[r2SCAN] Ta5MoN6 [P31m], As substituting for N (next to 5 Ta), 1 in 18: cell parameter a = 5.266 Å, length of lattice vector c = 5.849 Å, average distance from the dopant site to its 5 nearest neighbors = 2.392 Å, lattice volume change on a per-atom basis = 3.854 %
[PBEsol] TiAu5Zn4 [P4/mmm]: atomic volume = 15.6 Å³ per atom